Computed values

1. gas-phase reaction Ti(NMe2)3(NEt2) → Ti(NHEt)(NMe2)3 + C2H4: ωB97M(2)//PBE0-D3(BJ) (remark: not checked against measurements) reaction enthalpy ΔH$_r$ at T = 298 K 82.4 kJ/mol